Computed values

r²SCAN run on amorphous In-Ga-Zn oxide (In:Ga:Zn = 1:2:1), O atom (bonded to 1 In and 2 Ga; 3.78 Å from the defect) at interstitial H (charge -1; as a hydroxyl; nearest metals Ga at 2.5 Å, In at 2.7 Å, In at 3.0 Å, Ga at 3.1 Å and Zn at 3.1 Å) (remark: not checked against measurements; a learned potential made the glass; it may ionize in a larger cell; metals trap two of the electrons, and in HSE06 such forms are almost never as stable as charge +1; without the cell's charged background, about 0.2 eV higher per unit of positive charge; with the core hole its sign may differ) finished: initial-state O 1s core-level binding energy shift relative to the O average in the defect-free film = 0.15 eV, initial-state ΔBE(O 1s) vs. the same atom without the defect = 0.19 eV
r²SCAN run on amorphous mixed oxide of indium, gallium and zinc in the atomic proportions 10:1:1, O atom (bonded to 3 In; to 4 In without the defect; 2.92 Å from the defect) at interstitial H (charge +1; as a hydroxyl; nearest metals In at 2.8 Å, In at 2.9 Å, In at 2.9 Å, In at 3.0 Å and In at 3.0 Å) (remark: not checked against measurements; a learned potential made the glass; includes a lasting rearrangement of the glass; without the cell's charged background, about 0.2 eV higher per unit of positive charge; with the core hole its sign may differ) finished: initial-state O 1s core-level binding energy shift relative to the O average in the defect-free film = -0.31 eV, initial-state ΔBE(O 1s) vs. the same atom without the defect = -0.38 eV
r²SCAN run on amorphous mixed oxide of indium, gallium and zinc in the atomic proportions 4:2:3, O atom (bonded to 2 In and 2 Zn; 3.66 Å from the defect) at an O vacancy (charge 0; the missing O was bonded to 2 In and 2 Zn; nearest metals Zn at 1.8 Å, In at 1.9 Å, Zn at 2.1 Å, In at 2.4 Å and Ga at 3.4 Å) (remark: not checked against measurements; a learned potential made the glass; with the core hole its sign may differ) finished: initial-state O 1s core-level binding energy shift relative to the O average in the defect-free film = -0.19 eV, initial-state ΔBE(O 1s) vs. the same atom without the defect = -0.03 eV
r²SCAN run on amorphous In-Zn oxide (In:Zn = 5:1), O atom (bonded to 3 In; to 4 In without the defect; 3.11 Å from the defect) at interstitial H (charge -1; as a hydroxyl; nearest metals Zn at 2.5 Å, In at 2.7 Å, In at 2.9 Å, In at 2.9 Å and In at 3.1 Å) (remark: not checked against measurements; a learned potential made the glass; it may ionize in a larger cell; metals trap two of the electrons, and in HSE06 such forms are almost never as stable as charge +1; includes a lasting rearrangement of the glass; without the cell's charged background, about 0.2 eV higher per unit of positive charge; with the core hole its sign may differ) finished: initial-state O 1s core-level binding energy shift relative to the O average in the defect-free film = -0.52 eV, initial-state ΔBE(O 1s) vs. the same atom without the defect = -0.78 eV
r²SCAN run on amorphous In-Ga-Zn oxide (In:Ga:Zn = 5:1:6), O atom (bonded to 4 Zn; 3.54 Å from the defect) at an O vacancy (charge +2; the missing O was bonded to 1 In and 2 Zn; nearest metals In at 2.2 Å, Zn at 2.7 Å, Zn at 2.8 Å, Zn at 2.8 Å and Zn at 3.0 Å) (remark: not checked against measurements; a learned potential made the glass; includes a lasting rearrangement of the glass; without the cell's charged background, about 0.2 eV higher per unit of positive charge; with the core hole its sign may differ) finished: initial-state O 1s core-level binding energy shift relative to the O average in the defect-free film = 0.05 eV, initial-state ΔBE(O 1s) vs. the same atom without the defect = -0.02 eV
r²SCAN run on amorphous gallium zinc oxide with an atomic Ga:Zn ratio of 2:1, O atom (bonded to 2 Ga and 2 Zn; 3.85 Å from the defect) at an O vacancy holding two H (charge +2; as one H on metal and a hydroxyl; the missing O was bonded to 2 Ga and 1 Zn; nearest metals Ga at 1.7 Å, Zn at 2.0 Å, Ga at 2.5 Å, Zn at 2.9 Å and Ga at 3.1 Å) (remark: not checked against measurements; a learned potential made the glass; includes a lasting rearrangement of the glass; without the cell's charged background, about 0.2 eV higher per unit of positive charge; with the core hole its sign may differ) finished: initial-state O 1s core-level binding energy shift relative to the O average in the defect-free film = -0.67 eV, initial-state ΔBE(O 1s) vs. the same atom without the defect = -0.29 eV
r²SCAN run on amorphous mixed oxide of indium, gallium and zinc in the atomic proportions 3:2:1, O atom (bonded to 1 In, 1 Ga and 1 Zn; 2.95 Å from the defect) at an O vacancy holding one H (charge +1; as H on metal; the missing O was bonded to 2 In and 2 Ga; nearest metals Ga at 1.8 Å, Ga at 2.1 Å, In at 2.5 Å, In at 2.6 Å and In at 3.6 Å) (remark: not checked against measurements; a learned potential made the glass; without the cell's charged background, about 0.2 eV higher per unit of positive charge; with the core hole its sign may differ) finished: initial-state O 1s core-level binding energy shift relative to the O average in the defect-free film = 0.03 eV, initial-state ΔBE(O 1s) vs. the same atom without the defect = 0.24 eV
r²SCAN run on amorphous In-Ga-Zn oxide (In:Ga:Zn = 2:1:3), O atom (bonded to 1 In and 3 Zn; 3.41 Å from the defect) at an O vacancy holding one H (charge +1; as H on metal; the missing O was bonded to 2 In and 2 Zn; nearest metals Zn at 2.0 Å, In at 2.1 Å, In at 2.4 Å, Zn at 2.5 Å and Zn at 3.5 Å) (remark: not checked against measurements; a learned potential made the glass; without the cell's charged background, about 0.2 eV higher per unit of positive charge; with the core hole its sign may differ) finished: initial-state O 1s core-level binding energy shift relative to the O average in the defect-free film = 0.29 eV, initial-state ΔBE(O 1s) vs. the same atom without the defect = 0.14 eV
r²SCAN run on amorphous mixed oxide of indium, gallium and zinc in the atomic proportions 3:1:1, O atom (bonded to 3 In and 1 Zn; 2.61 Å from the defect) at an O vacancy holding one H (charge -1; as H on metal; the missing O was bonded to 4 In; nearest metals In at 2.2 Å, In at 2.3 Å, In at 2.5 Å, In at 2.6 Å and Ga at 3.5 Å) (remark: not checked against measurements; a learned potential made the glass; it may ionize in a larger cell; metals trap two of the electrons, and in HSE06 such forms are almost never as stable as charge +1; without the cell's charged background, about 0.2 eV higher per unit of positive charge; with the core hole its sign may differ) finished: initial-state O 1s core-level binding energy shift relative to the O average in the defect-free film = 0.35 eV, initial-state ΔBE(O 1s) vs. the same atom without the defect = 0.43 eV
r²SCAN run on amorphous indium gallium oxide with an atomic In:Ga ratio of 1:5, O atom (bonded to 1 In and 2 Ga; 2.48 Å from the defect) at interstitial H (charge -1; as H on metal; nearest metals Ga at 1.5 Å, Ga at 2.6 Å, Ga at 2.7 Å, In at 2.8 Å and Ga at 3.1 Å) (remark: not checked against measurements; a learned potential made the glass; usually not the lowest form at this charge; includes a lasting rearrangement of the glass; without the cell's charged background, about 0.2 eV higher per unit of positive charge; with the core hole its sign may differ) finished: initial-state O 1s core-level binding energy shift relative to the O average in the defect-free film = -0.18 eV, initial-state ΔBE(O 1s) vs. the same atom without the defect = 0.06 eV
r²SCAN run on amorphous Ga2O3, O atom (bonded to 3 Ga; 3.96 Å from the defect) at interstitial H (charge -1; as a hydroxyl; nearest metals Ga at 2.4 Å, Ga at 2.4 Å, Ga at 2.5 Å, Ga at 3.0 Å and Ga at 3.2 Å) (remark: not checked against measurements; a learned potential made the glass; metals trap two of the electrons; without the cell's charged background, about 0.2 eV higher per unit of positive charge; with the core hole its sign may differ) finished: initial-state O 1s core-level binding energy shift relative to the O average in the defect-free film = 0.65 eV, initial-state ΔBE(O 1s) vs. the same atom without the defect = 0.05 eV
r²SCAN run on amorphous Ga-Zn oxide (Ga:Zn = 1:2), O atom (bonded to 1 Ga and 2 Zn; to 1 Ga and 3 Zn without the defect; 1.71 Å from the defect) at interstitial H (charge +1; as a hydroxyl; nearest metals Zn at 2.3 Å, Zn at 2.4 Å, Ga at 2.5 Å, Zn at 2.8 Å and Zn at 3.0 Å) (remark: not checked against measurements; a learned potential made the glass; without the cell's charged background, about 0.2 eV higher per unit of positive charge; with the core hole its sign may differ) finished: initial-state O 1s core-level binding energy shift relative to the O average in the defect-free film = -0.03 eV, initial-state ΔBE(O 1s) vs. the same atom without the defect = -0.15 eV
r²SCAN run on amorphous indium gallium oxide with an atomic In:Ga ratio of 2:1, O atom (neighbours In at 2.10 Å (which has 5 O), In at 2.12 Å (6 O), In at 2.13 Å (5 O), In at 2.56 Å (6 O); 2.59 Å from the defect) at interstitial H (charge -1; as H on metal; nearest metals Ga at 1.5 Å, In at 2.5 Å, Ga at 2.6 Å, Ga at 3.1 Å and In at 3.4 Å) (remark: not checked against measurements; a learned potential made the glass; usually not the lowest form at this charge; includes a lasting rearrangement of the glass; without the cell's charged background, about 0.2 eV higher per unit of positive charge; with the core hole its sign may differ) finished: initial-state O 1s core-level binding energy shift relative to the O average in the defect-free film = -0.29 eV, initial-state ΔBE(O 1s) vs. the same atom without the defect = -0.38 eV
r²SCAN run on amorphous mixed oxide of indium, gallium and zinc in the atomic proportions 1:3:6, O atom (bonded to 2 Ga and 1 Zn; 2.60 Å from the defect) at interstitial H (charge -1; as H on metal; nearest metals Zn at 1.6 Å, Zn at 1.8 Å, Zn at 2.6 Å, Ga at 2.9 Å and Ga at 3.4 Å) (remark: not checked against measurements; a learned potential made the glass; usually not the lowest form at this charge; includes a lasting rearrangement of the glass; without the cell's charged background, about 0.2 eV higher per unit of positive charge; with the core hole its sign may differ) finished: initial-state O 1s core-level binding energy shift relative to the O average in the defect-free film = -0.13 eV, initial-state ΔBE(O 1s) vs. the same atom without the defect = -0.04 eV
r²SCAN run on amorphous Ga-Zn oxide (Ga:Zn = 5:1), O atom (neighbours Ga at 1.87 Å (which has 4 O), Ga at 1.88 Å (5 O), Ga at 1.89 Å (4 O); 2.45 Å from the defect) at an O vacancy (charge 0; the missing O was bonded to 2 Ga and 1 Zn; nearest metals Ga at 1.3 Å, Zn at 1.8 Å, Ga at 2.4 Å, Ga at 2.9 Å and Zn at 3.5 Å) (remark: not checked against measurements; a learned potential made the glass; with the core hole its sign may differ) finished: initial-state O 1s core-level binding energy shift relative to the O average in the defect-free film = 0.37 eV, initial-state ΔBE(O 1s) vs. the same atom without the defect = 0.44 eV
r²SCAN run on amorphous In-Ga-Zn oxide (In:Ga:Zn = 2:3:1), O atom (bonded to 3 In; 1.81 Å from the defect) at interstitial H (charge -1; as a hydroxyl; nearest metals In at 2.6 Å, In at 2.7 Å, In at 2.7 Å, In at 2.8 Å and In at 2.9 Å) (remark: not checked against measurements; a learned potential made the glass; it may ionize in a larger cell; metals trap two of the electrons, and in HSE06 such forms are almost never as stable as charge +1; includes a lasting rearrangement of the glass; without the cell's charged background, about 0.2 eV higher per unit of positive charge; with the core hole its sign may differ) finished: initial-state O 1s core-level binding energy shift relative to the O average in the defect-free film = -0.47 eV, initial-state ΔBE(O 1s) vs. the same atom without the defect = 0.15 eV
r²SCAN run on amorphous indium zinc oxide with an atomic In:Zn ratio of 1:3, O atom (bonded to 2 In and 2 Zn; 3.59 Å from the defect) at an O vacancy (charge +2; the missing O was bonded to 1 In and 4 Zn; nearest metals Zn at 2.0 Å, Zn at 2.1 Å, Zn at 2.3 Å, In at 2.4 Å and Zn at 3.0 Å) (remark: not checked against measurements; a learned potential made the glass; includes a lasting rearrangement of the glass; without the cell's charged background, about 0.2 eV higher per unit of positive charge; with the core hole its sign may differ) finished: initial-state O 1s core-level binding energy shift relative to the O average in the defect-free film = 0.27 eV, initial-state ΔBE(O 1s) vs. the same atom without the defect = 0.13 eV
r²SCAN run on amorphous gallium zinc oxide with an atomic Ga:Zn ratio of 1:5, O atom (bonded to 1 Ga and 2 Zn; to 1 Ga and 3 Zn without the defect; 2.61 Å from the defect) at an O vacancy holding one H (charge -1; as H on metal; the missing O was bonded to 1 Ga and 3 Zn; nearest metals Zn at 1.6 Å, Zn at 2.2 Å, Zn at 2.2 Å, Ga at 2.3 Å and Zn at 3.3 Å) (remark: not checked against measurements; a learned potential made the glass; it may ionize in a larger cell; metals trap two of the electrons, and in HSE06 such forms are almost never as stable as charge +1; without the cell's charged background, about 0.2 eV higher per unit of positive charge; with the core hole its sign may differ) finished: initial-state O 1s core-level binding energy shift relative to the O average in the defect-free film = -0.42 eV, initial-state ΔBE(O 1s) vs. the same atom without the defect = -0.69 eV
r²SCAN run on amorphous Ga-Zn oxide (Ga:Zn = 1:1), O atom (bonded to 2 Ga and 1 Zn; 3.35 Å from the defect) at interstitial H (charge +1; as a hydroxyl; nearest metals Ga at 2.4 Å, Zn at 2.7 Å, Ga at 2.8 Å, Zn at 2.8 Å and Ga at 3.4 Å) (remark: not checked against measurements; a learned potential made the glass; without the cell's charged background, about 0.2 eV higher per unit of positive charge; with the core hole its sign may differ) finished: initial-state O 1s core-level binding energy shift relative to the O average in the defect-free film = 0.26 eV, initial-state ΔBE(O 1s) vs. the same atom without the defect = 0.08 eV
r²SCAN run on amorphous indium zinc oxide with an atomic In:Zn ratio of 1:5, O atom (bonded to 1 In and 2 Zn; 2.91 Å from the defect) at two interstitial H from a split H2 (charge 0; as one H on metal and a hydroxyl; the metals nearest to either H are Zn at 1.6 Å, Zn at 2.4 Å, Zn at 2.5 Å, In at 2.6 Å and In at 2.7 Å) (remark: not checked against measurements; a learned potential made the glass; includes a lasting rearrangement of the glass; with the core hole its sign may differ) finished: initial-state O 1s core-level binding energy shift relative to the O average in the defect-free film = -0.84 eV, initial-state ΔBE(O 1s) vs. the same atom without the defect = -0.28 eV
r²SCAN run on amorphous In-Ga-Zn oxide (In:Ga:Zn = 1:4:1), O atom (of a hydroxyl; neighbours Ga at 1.85 Å (which has 4 O), Ga at 1.87 Å (5 O); H at 1.062 Å; 1.06 Å from the defect) at interstitial H (charge -1; as a hydroxyl; nearest metals Ga at 2.3 Å, Ga at 2.5 Å, Ga at 2.5 Å, Ga at 2.9 Å and In at 3.3 Å) (remark: not checked against measurements; a learned potential made the glass; metals trap two of the electrons, and in HSE06 such forms are almost never as stable as charge +1; includes a lasting rearrangement of the glass; without the cell's charged background, about 0.2 eV higher per unit of positive charge; with the core hole its sign may differ) finished: initial-state O 1s core-level binding energy shift relative to the O average in the defect-free film = 0.57 eV, initial-state ΔBE(O 1s) vs. the same atom without the defect = 0.56 eV
r²SCAN run on amorphous mixed oxide of indium, gallium and zinc in the atomic proportions 4:1:1, O atom (bonded to 3 In; 2.90 Å from the defect) at an O vacancy with one H 4.0 Å away (charge -1; as H on metal; the missing O was bonded to 4 In; the metals nearest to the vacant site are In at 1.7 Å, In at 1.9 Å, In at 2.0 Å, Zn at 3.7 Å and Ga at 3.8 Å) (remark: not checked against measurements; a learned potential made the glass; metals trap two of the electrons, and in HSE06 such forms are almost never as stable as charge +1; without the cell's charged background, about 0.2 eV higher per unit of positive charge; with the core hole its sign may differ) finished: initial-state O 1s core-level binding energy shift relative to the O average in the defect-free film = -0.22 eV, initial-state ΔBE(O 1s) vs. the same atom without the defect = 0.21 eV
r²SCAN run on amorphous indium zinc oxide with an atomic In:Zn ratio of 1:2, O atom (bonded to 4 Zn; 3.54 Å from the defect) at an O vacancy (charge +2; the missing O was bonded to 3 Zn; nearest metals Zn at 2.1 Å, Zn at 2.2 Å, Zn at 2.8 Å, Zn at 2.8 Å and Zn at 3.2 Å) (remark: not checked against measurements; a learned potential made the glass; without the cell's charged background, about 0.2 eV higher per unit of positive charge; with the core hole its sign may differ) finished: initial-state O 1s core-level binding energy shift relative to the O average in the defect-free film = -0.35 eV, initial-state ΔBE(O 1s) vs. the same atom without the defect = -0.25 eV
r²SCAN run on amorphous indium zinc oxide with an atomic In:Zn ratio of 1:1, O atom (bonded to 1 In and 3 Zn; 2.76 Å from the defect) at an O vacancy holding two H (charge +2; as one H on metal and a hydroxyl; the missing O was bonded to 3 In; nearest metals In at 1.9 Å, In at 2.3 Å, In at 2.7 Å, Zn at 3.3 Å and Zn at 3.4 Å) (remark: not checked against measurements; a learned potential made the glass; includes a lasting rearrangement of the glass; without the cell's charged background, about 0.2 eV higher per unit of positive charge; with the core hole its sign may differ) finished: initial-state O 1s core-level binding energy shift relative to the O average in the defect-free film = 0.34 eV, initial-state ΔBE(O 1s) vs. the same atom without the defect = -0.17 eV
r²SCAN run on amorphous indium gallium oxide with an atomic In:Ga ratio of 1:1, O atom (bonded to 1 In and 2 Ga; 2.88 Å from the defect) at an O vacancy (charge +2; the missing O was bonded to 1 In and 2 Ga; nearest metals Ga at 1.8 Å, In at 1.9 Å, Ga at 2.9 Å, Ga at 3.2 Å and In at 3.7 Å) (remark: not checked against measurements; a learned potential made the glass; without the cell's charged background, about 0.2 eV higher per unit of positive charge; with the core hole its sign may differ) finished: initial-state O 1s core-level binding energy shift relative to the O average in the defect-free film = 0.31 eV, initial-state ΔBE(O 1s) vs. the same atom without the defect = 0.15 eV
r²SCAN run on amorphous mixed oxide of indium, gallium and zinc in the atomic proportions 2:1:2, O atom (neighbours Ga at 1.86 Å (which has 4 O), Zn at 2.00 Å (4 O), In at 2.19 Å (5 O), In at 2.57 Å (4 O); 2.23 Å from the defect) at an O vacancy (charge 0; the missing O was bonded to 2 In and 1 Ga; nearest metals In at 1.5 Å, In at 2.0 Å, Ga at 2.1 Å, Ga at 3.2 Å and Zn at 3.4 Å) (remark: not checked against measurements; a learned potential made the glass; with the core hole its sign may differ) finished: initial-state O 1s core-level binding energy shift relative to the O average in the defect-free film = 0.21 eV, initial-state ΔBE(O 1s) vs. the same atom without the defect = 0.59 eV
r²SCAN run on amorphous mixed oxide of indium, gallium and zinc in the atomic proportions 3:1:2, O atom (bonded to 3 In and 1 Ga; 2.87 Å from the defect) at interstitial H (charge -1; as a hydroxyl; nearest metals Ga at 2.4 Å, Ga at 2.5 Å, In at 2.6 Å, In at 2.7 Å and Zn at 3.2 Å) (remark: not checked against measurements; a learned potential made the glass; it may ionize in a larger cell; metals trap two of the electrons, and in HSE06 such forms are almost never as stable as charge +1; without the cell's charged background, about 0.2 eV higher per unit of positive charge; with the core hole its sign may differ) finished: initial-state O 1s core-level binding energy shift relative to the O average in the defect-free film = 0.18 eV, initial-state ΔBE(O 1s) vs. the same atom without the defect = 0.01 eV
r²SCAN run on amorphous In-Ga-Zn oxide (In:Ga:Zn = 2:1:1), O atom (bonded to 1 In, 1 Ga and 2 Zn; 2.26 Å from the defect) at interstitial H (charge -1; as a hydroxyl; nearest metals Zn at 2.4 Å, Zn at 2.4 Å, Ga at 2.8 Å, In at 2.9 Å and Ga at 3.0 Å) (remark: not checked against measurements; a learned potential made the glass; it may ionize in a larger cell; metals trap two of the electrons, and in HSE06 such forms are almost never as stable as charge +1; without the cell's charged background, about 0.2 eV higher per unit of positive charge; with the core hole its sign may differ) finished: initial-state O 1s core-level binding energy shift relative to the O average in the defect-free film = -0.05 eV, initial-state ΔBE(O 1s) vs. the same atom without the defect = 0.04 eV
r²SCAN run on amorphous In-Zn oxide (In:Zn = 2:1), O atom (bonded to 4 In; 2.59 Å from the defect) at an O vacancy holding two H (charge +2; as one H on metal and a hydroxyl; the missing O was bonded to 3 In and 1 Zn; nearest metals In at 2.1 Å, In at 2.1 Å, In at 2.6 Å, Zn at 2.9 Å and In at 3.2 Å) (remark: not checked against measurements; a learned potential made the glass; without the cell's charged background, about 0.2 eV higher per unit of positive charge; with the core hole its sign may differ) finished: initial-state O 1s core-level binding energy shift relative to the O average in the defect-free film = 0.35 eV, initial-state ΔBE(O 1s) vs. the same atom without the defect = 0.44 eV
r²SCAN run on amorphous In2O3, O atom (bonded to 3 In; 2.75 Å from the defect) (the higher in shift of 2 such) at interstitial H (charge -1; as H on metal; nearest metals In at 2.1 Å, In at 2.2 Å, In at 2.4 Å, In at 2.5 Å and In at 3.2 Å) (remark: not checked against measurements; a learned potential made the glass; usually not the lowest form at this charge; includes a lasting rearrangement of the glass; without the cell's charged background, about 0.2 eV higher per unit of positive charge; with the core hole its sign may differ) finished: initial-state O 1s core-level binding energy shift relative to the O average in the defect-free film = -0.34 eV, initial-state ΔBE(O 1s) vs. the same atom without the defect = 0.12 eV
r²SCAN run on amorphous indium gallium oxide with an atomic In:Ga ratio of 1:2, O atom (bonded to 4 Ga; 2.85 Å from the defect) at an O vacancy holding one H (charge -1; as H on metal; the missing O was bonded to 1 In and 2 Ga; nearest metals Ga at 1.6 Å, In at 1.7 Å, Ga at 2.1 Å, Ga at 3.2 Å and Ga at 3.8 Å) (remark: not checked against measurements; a learned potential made the glass; metals trap two of the electrons, and in HSE06 such forms are almost never as stable as charge +1; without the cell's charged background, about 0.2 eV higher per unit of positive charge; with the core hole its sign may differ) finished: initial-state O 1s core-level binding energy shift relative to the O average in the defect-free film = 0.67 eV, initial-state ΔBE(O 1s) vs. the same atom without the defect = -0.26 eV
r²SCAN run on InGaZnO₄ (amorphous, low density, 4.75 g/cm³), O atom (bonded to 1 In, 1 Ga and 1 Zn; 2.84 Å from the defect) at an O vacancy (charge +2; the missing O was bonded to 2 Ga and 2 Zn; nearest metals Ga at 1.7 Å, Zn at 2.1 Å, Ga at 2.5 Å, Zn at 2.7 Å and Ga at 3.1 Å) (remark: not checked against measurements; a learned potential made the glass; includes a lasting rearrangement of the glass; without the cell's charged background, about 0.2 eV higher per unit of positive charge; with the core hole its sign may differ) finished: initial-state O 1s core-level binding energy shift relative to the O average in the defect-free film = 0.21 eV, initial-state ΔBE(O 1s) vs. the same atom without the defect = 0.19 eV